PBEsol run on Hf3Cr2N5 (I4/mmm) finished: computed band gap = 0.0 eV
r²SCAN+SOC run on WTi2VC4(11-20) (R3m), 4.5 Å thick film finished: density of states within about 0.2 eV of the Fermi level = 0.513 states/eV per atom